{"compound": "Ag5Cu4", "space_group": "No. 69", "method": "optB88-vdW", "remark": "doubtful: it includes the strain energy of another functional's geometry", "ΔE_f [eV atom⁻¹]": 0.04}